Calculated properties

Crystal & Symmetry & Functional & Plasma frequency [eV] & Rms Fermi velocity [×10⁵ m/s] & Resistivity times mean free path [×10⁻¹⁶ Ω m²] & Lowest plasma frequency [eV] & Highest plasma frequency [eV] & Resistivity times mean free path along best axis [×10⁻¹⁶ Ω m²] \\
\hline
Rh$_2$Zr$_7$Hf$_2$ & C2/m, no. 12 & DFT (r2SCAN) & 2.43 & 2.00 & 18.6 & 2.18 & 2.60 & 17.2 \\
La3MgZn2 & P4/mmm & DFT (r2SCAN) & 3.32 & 3.49 & 18.7 & 3.29 & 3.34 & 18.0 \\